[DFT (LDA)] Ge2Si (space group Fm-3m), constrained to the Ni2Si lattice: lowest optical phonon at the zone centre (negative if imaginary) = 301.0 cm⁻¹
[SevenNet-l3i5 (machine-learned potential)] TiMoCo6 (space group P-6m2): lowest optical phonon at the zone centre (negative if imaginary) = 78.40 cm⁻¹
[GFN1-xTB (tight binding)] Ga5ScN6 (space group R3), on the lattice of Ga5AlN6: lowest optical phonon at the zone centre (negative if imaginary) = 84.96 cm⁻¹
[PET-MAD-S 1.6 (machine-learned potential)] WRu11 (space group R32): lowest optical phonon at the zone centre (negative if imaginary) = 105.0 cm⁻¹
[PET-OMat-S (machine-learned potential)] OsFe3B4 (space group Pm): lowest optical phonon at the zone centre (negative if imaginary) = 134.4 cm⁻¹
[SevenNet-l3i5 (machine-learned potential)] Na2PbSnO4 (space group P-6m2): lowest optical phonon at the zone centre (negative if imaginary) = 55.49 cm⁻¹
[DFT (LDA)] Mg2ZnO3 (space group P-3m1), under biaxial strain of +1.2% in the (0001) plane: lowest optical phonon at the zone centre (negative if imaginary) = 144.4 cm⁻¹, mean electronic relative permittivity = 3.657, long-wavelength refractive index (mean over directions) = 1.912, birefringence (extraordinary less ordinary index) = -0.031
[PET-OMAD-S (machine-learned potential)] argentic oxide (space group P4_2/mmc), +1.6% biaxial strain in (001), no Poisson relaxation: lowest optical phonon at the zone centre (negative if imaginary) = 117.0 cm⁻¹
[DFT (PBEsol)] BaMg2P2 (space group P-3m1), on the lattice of BaCd2P2: lowest optical phonon at the zone centre (negative if imaginary) = 107.0 cm⁻¹
[PET-OMAD-S (machine-learned potential)] ordered InSb0.5As0.5 (space group P-4m2): lowest optical phonon at the zone centre (negative if imaginary) = 43.48 cm⁻¹
[DFT (PBEsol)] calcium titanium trioxide (space group P4mm): lowest optical phonon at the zone centre (negative if imaginary) = 135.0 cm⁻¹, mean electronic relative permittivity = 5.541, long-wavelength refractive index (mean over directions) = 2.354, birefringence (extraordinary less ordinary index) = -0.129; vs measured: CaTiO3 (Pnma): refractive index 2.4 (single crystal, at 589 nm); CaTiO3 (perovskite, Pnma): electronic permittivity 6.3, size of the birefringence 0.017 (at 589 nm)
[rigid-ion Morse (force field)] ordered Sr0.5Ba0.5TiO3 (space group P4/mmm): lowest optical phonon at the zone centre (negative if imaginary) = 113.4 cm⁻¹
[DFT (r2SCAN)] SrGaSnH (space group P3m1): lowest optical phonon at the zone centre (negative if imaginary) = 102.9 cm⁻¹
[PET-OMat-S+D3(BJ) (machine-learned potential)] 2H-tungsten(IV) selenide: lowest optical phonon at the zone centre (negative if imaginary) = 22.09 cm⁻¹
[PET-MAD-S 1.6 (machine-learned potential)] Hf4CN2 (space group I4/mmm): lowest optical phonon at the zone centre (negative if imaginary) = 130.7 cm⁻¹
[DFT (PBEsol)] cadmium diarsenide (space group I4_122), under biaxial strain of +1% in the (001) plane: lowest optical phonon at the zone centre (negative if imaginary) = 47.71 cm⁻¹